Simulation summary

Within r2SCAN on r2SCAN+rVV10 geometries, a C atom (bonded to 3 H and Al; C-Al 1.95 Å) of intact adsorbed AlMe2Cl on hydroxylated m-HfO₂(1̄11) slab with 2.3 singly coordinated and 2.3 bridge-bonded OH groups per nm² of surface (adsorption density 0.76 nm⁻²) is found to have an initial-state Bader charge of C (no core hole) of -0.65 e, a QTAIM charge of C in the presence of the core hole, including the hole's charge of -1.35 e and a screening electrons gained by the adsorbate with the core hole (Bader count, which overstates charge transfer) of 0.11. Within r2SCAN on r2SCAN+rVV10 geometries, a C atom (bonded to 3 C and Al; one of 3 alike) of gaseous tris(tert-butyl)aluminium (Al(tBu)3) (free molecule) is found to have an initial-state Bader charge of C (no core hole) of -0.54 e and a QTAIM charge of C in the presence of the core hole, including the hole's charge of -1.24 e. A C atom (in C7H20HfN3; bonded to 2 H, N and C; one of 2 alike) of the adsorbed product of the step O-Hf(NEtMe)3* + MeNH2 → O-Hf(NHMe)(NEtMe)2* + HNEtMe (earlier: Hf(NEtMe)4 binds at O-H and loses NEtMe as HNEtMe) on α-cristobalite SiO2(101) with 4.9 single silanols per nm² (coverage 0.61 per nm²) was studied in r2SCAN on r2SCAN+rVV10 geometries (remark: the product may have lower forms), where its initial-state Bader charge of C (no core hole) equals 0.40 e, its QTAIM charge of C in the presence of the core hole, including the hole's charge equals -0.72 e, its screening electrons gained by the adsorbate with the core hole (Bader count, which overstates charge transfer) equals 0.07 and its range (max − min) of C 1s shifts over like atoms in the initial-state approximation equals 0.09 eV. Within r2SCAN on r2SCAN+rVV10 geometries, a C atom (in C4H11NSi; bonded to 2 H and Si, and to Si of the surface) of reacted SiMe3(NMe2) (split into C4H11NSi (on N and Si), H (on N) and CH3 (on Si)) on adsorbate-free β-Si₃N₄(0001) (adsorption density 0.67 nm⁻²) (remark: the surface is metastable, as it has a lower form; other products may be lower) is found to have an initial-state Bader charge of C (no core hole) of -1.30 e, a QTAIM charge of C in the presence of the core hole, including the hole's charge of -1.62 e and a screening electrons gained by the adsorbate with the core hole (Bader count, which overstates charge transfer) of 0.30. Within r2SCAN on r2SCAN+rVV10 geometries, a C atom (bonded to H and 2 O) of intact adsorbed HCOOH on Ir(111) (clean surface) (adsorption density 0.98 nm⁻²) is found to have an initial-state Bader charge of C (no core hole) of 1.62 e, a QTAIM charge of C in the presence of the core hole, including the hole's charge of 0.39 e and a screening electrons gained by the adsorbate with the core hole (Bader count, which overstates charge transfer) of 0.89. A C atom (bonded to 3 H and Si; C-Si 1.88 Å; one of 2 alike) of intact adsorbed trimethyl(pyrrolidino)silane on amorphous Al₂O₃ with 7.2 OH groups/nm² (adsorption density 0.90 nm⁻²) was studied in r2SCAN on r2SCAN+rVV10 geometries (remark: one small patch, and a learned potential made the glass; the surface is metastable, as it has a lower form; a bond of the surface opens), where its initial-state Bader charge of C (no core hole) equals -0.74 e, its QTAIM charge of C in the presence of the core hole, including the hole's charge equals -1.39 e and its screening electrons gained by the adsorbate with the core hole (Bader count, which overstates charge transfer) equals 0.08. A C atom (in C4H10Ga; bonded to 3 H and C; one of 2 alike) of reacted GaEt3 (split into C4H10FGa (with F from the slab, with no bond to the surface) and C2H5 (on Si)) on Si(100)-(2×1):F with F–Si–Si–F dimers (adsorption density 0.85 nm⁻²) was studied in r2SCAN on r2SCAN+rVV10 geometries (remark: other products may be lower), where its initial-state Bader charge of C (no core hole) equals 0.04 e, its QTAIM charge of C in the presence of the core hole, including the hole's charge equals -1.10 e, its screening electrons gained by the adsorbate with the core hole (Bader count, which overstates charge transfer) equals 0.10 and its range (max − min) of C 1s shifts over like atoms in the initial-state approximation equals 0.18 eV. Within r2SCAN on r2SCAN+rVV10 geometries, a C atom (in CO; bonded to O, and to 3 Mo of the surface) of reacted COS (split into CO (on Mo) and S (on Mo)) on Mo(110) (clean surface) (adsorption density 0.89 nm⁻²) (remark: other products may be lower) is found to have an initial-state Bader charge of C (no core hole) of 0.19 e, a QTAIM charge of C in the presence of the core hole, including the hole's charge of -0.42 e and a screening electrons gained by the adsorbate with the core hole (Bader count, which overstates charge transfer) of 1.11. A C atom (bonded to H, 2 C and Mg; one of 4 alike) of intact adsorbed MgCp2 on clean AlN(101̄0) slab (adsorption density 1.08 nm⁻²) was studied in r2SCAN on r2SCAN+rVV10 geometries (remark: partly dissociated, with a bond stretched by over 18%), where its initial-state Bader charge of C (no core hole) equals -0.21 e, its QTAIM charge of C in the presence of the core hole, including the hole's charge equals -1.29 e, its screening electrons gained by the adsorbate with the core hole (Bader count, which overstates charge transfer) equals 0.20 and its range (max − min) of C 1s shifts over like atoms in the initial-state approximation equals 0.17 eV. Within r2SCAN on r2SCAN+rVV10 geometries, a C atom (in C2H5Zn; bonded to 3 H and C) of the adsorbed product of the step ZnEt2 → ZnEt* + Et* on Rh(111) (clean surface) (adsorption density 1.01 nm⁻²) (remark: the product may have lower forms) is found to have an initial-state Bader charge of C (no core hole) of 0.04 e, a QTAIM charge of C in the presence of the core hole, including the hole's charge of -1.08 e and a screening electrons gained by the adsorbate with the core hole (Bader count, which overstates charge transfer) of 0.53. Within r2SCAN on r2SCAN+rVV10 geometries, a C atom (in C2H5; bonded to 2 H and C, and to Si of the surface; one of 2 alike) of reacted GaEt3 (split into C2H5Ga (on Ni) and 2 × C2H5 (on Si)) on clean (010) face of orthorhombic NiSi (Pnma, shortest axis b) (adsorption density 0.89 nm⁻²) (remark: the thin slab distorts; the surface is metastable, as it has a lower form; other products may be lower) is found to have an initial-state Bader charge of C (no core hole) of -0.67 e, a QTAIM charge of C in the presence of the core hole, including the hole's charge of -1.37 e, a screening electrons gained by the adsorbate with the core hole (Bader count, which overstates charge transfer) of 0.54 and a range (max − min) of C 1s shifts over like atoms in the initial-state approximation of 0.13 eV. Within r2SCAN on r2SCAN+rVV10 geometries, a C atom (bonded to H, C and N; one of 2 alike) of intact adsorbed 1,3-dimethylimidazol-2-ylidene on clean TiN(100) slab (adsorption density 0.86 nm⁻²) is found to have an initial-state Bader charge of C (no core hole) of 0.52 e. Within r2SCAN on r2SCAN+rVV10 geometries, a C atom (bonded to 3 H and Al; one of 2 alike) of intact adsorbed AlMe2(OiPr) on uncovered (111) face of CoSi₂ with a terminal silicon–cobalt–silicon trilayer (adsorption density 0.91 nm⁻²) (remark: at best metastable, as a reacted form is lower) is found to have an initial-state Bader charge of C (no core hole) of -0.74 e, a QTAIM charge of C in the presence of the core hole, including the hole's charge of -1.36 e and a screening electrons gained by the adsorbate with the core hole (Bader count, which overstates charge transfer) of 0.37. Within r2SCAN on r2SCAN+rVV10 geometries, a C atom (bonded to 4 C) of intact adsorbed tBuCOOH on Cu(111) (clean surface) (adsorption density 1.14 nm⁻²) (remark: the hole is probably overscreened in this small cell; a charge-transfer final state, so the main line may lie higher) is found to have a QTAIM charge of C in the presence of the core hole, including the hole's charge of -1.00 e and a screening electrons gained by the adsorbate with the core hole (Bader count, which overstates charge transfer) of 0.40. A C atom (bonded to 3 H and C; one of 6 alike) of gaseous bis(tert-butylamino)silane (SiH2(NHtBu)2) (free molecule) was studied in r2SCAN on r2SCAN+rVV10 geometries, where its initial-state Bader charge of C (no core hole) equals -0.02 e, its QTAIM charge of C in the presence of the core hole, including the hole's charge equals -1.08 e and its range (max − min) of C 1s shifts over like atoms in the initial-state approximation equals 0.13 eV. Within r2SCAN on r2SCAN+rVV10 geometries, a C atom (in C6H19N2Si, which has no bond to the surface; bonded to 3 H and Si; C-Si 1.84 Å) of reacted SiMe2(NMe2)2 (turned into C6H19N2Si (with H from the slab, with no bond to the surface)) on H_fcc/Ru(0001) at θ_H = 1 (adsorption density 0.99 nm⁻²) (remark: other products may be lower) is found to have an initial-state Bader charge of C (no core hole) of -0.78 e. A C atom (bonded to 3 H and Al) of intact adsorbed AlMeCl2 on clean RuAl(110) slab (adsorption density 1.00 nm⁻²) was studied in r2SCAN on r2SCAN+rVV10 geometries (remark: at best metastable, as a reacted form is lower), where its initial-state Bader charge of C (no core hole) equals -0.71 e, its QTAIM charge of C in the presence of the core hole, including the hole's charge equals -1.38 e and its screening electrons gained by the adsorbate with the core hole (Bader count, which overstates charge transfer) equals 0.58. Within r2SCAN on r2SCAN+rVV10 geometries, a C atom (bonded to H, C and S, and to Al of the surface; one of 2 alike) of intact adsorbed thiophene on bare NiAl(110) (coverage 1.08 per nm²) is found to have an initial-state Bader charge of C (no core hole) of -0.60 e, a QTAIM charge of C in the presence of the core hole, including the hole's charge of -1.26 e and a screening electrons gained by the adsorbate with the core hole (Bader count, which overstates charge transfer) of 0.71. Within r2SCAN on r2SCAN+rVV10 geometries, a C atom (in C2H3O2; bonded to 3 H and C) of reacted acetic acid (split into C2H3O2 (on Ga) and H (on N)) on clean GaN(101̄0) slab (adsorption density 1.01 nm⁻²) (remark: other products may be lower) is found to have an initial-state Bader charge of C (no core hole) of 0.01 e, a QTAIM charge of C in the presence of the core hole, including the hole's charge of -1.10 e and a screening electrons gained by the adsorbate with the core hole (Bader count, which overstates charge transfer) of 0.16. a single C atom inserted into amorphous Ti₄₂Si₈N₅₀ (in one cell, at the highest saddle of the easiest endless path, with nearby atoms N 1.33, Ti 2.09, Ti 2.15, Ti 2.22 Å away) was studied in r²SCAN (remark: a learned potential made the glass), where its C Bader charge equals -0.15 e, its approximate partial volume of C equals 0.5 Å3 and its max. host atom displacement (Ti moves most) equals 0.47 Å. Within r2SCAN on r2SCAN+rVV10 geometries, a C atom (bonded to 3 H and N; one of 2 alike) of intact adsorbed HNMe2 on amorphous InGaZnO4 with 6.9 OH per nm² (coverage 0.86 per nm²) (remark: one small patch, and a learned potential made the glass; the surface is metastable, as it has a lower form) is found to have an initial-state Bader charge of C (no core hole) of 0.32 e, a QTAIM charge of C in the presence of the core hole, including the hole's charge of -0.79 e, a screening electrons gained by the adsorbate with the core hole (Bader count, which overstates charge transfer) of 0.15 and a range (max − min) of C 1s shifts over like atoms in the initial-state approximation of 0.13 eV. Within r2SCAN on r2SCAN+rVV10 geometries, a C atom (bonded to 3 H and Si; one of 3 alike) of intact adsorbed SiMe3Cl on TaN(100) (cubic, clean, distorted) (adsorption density 0.65 nm⁻²) (remark: the thin slab distorts; the surface is metastable, as it has a lower form; at best metastable, as a reacted form is lower) is found to have an initial-state Bader charge of C (no core hole) of -0.76 e and a range (max − min) of C 1s shifts over like atoms in the initial-state approximation of 0.16 eV. Within r2SCAN on r2SCAN+rVV10 geometries, a C atom (bonded to 3 H and Si; one of 12 alike) of gaseous bis(bis(trimethylsilyl)amido)tin (Sn(hmds)2) (isolated molecule) is found to have an initial-state Bader charge of C (no core hole) of -0.67 e, a QTAIM charge of C in the presence of the core hole, including the hole's charge of -1.36 e and a range (max − min) of C 1s shifts over like atoms in the initial-state approximation of 0.26 eV. A C atom (bonded to 3 H and Zn; one of 2 alike) of gaseous dimethylzinc (ZnMe2) (free molecule) was studied in r2SCAN on r2SCAN+rVV10 geometries, where its initial-state Bader charge of C (no core hole) equals -0.37 e and its QTAIM charge of C in the presence of the core hole, including the hole's charge equals -1.18 e.